Nb1 S4 W1 (P-6m2), +1% biaxial strain in the (0001) plane | GFN1-xTB (tight binding) (remark: without LO-TO splitting) | maximum zone-center phonon frequency (no LO-TO splitting) 428 cm^-1
Cd1 F6 Fe1 Rb1 (Imma) | PBE+U | lattice constant a 7.654 Å | lattice constant b 7.752 Å | lattice parameter c 10.71 Å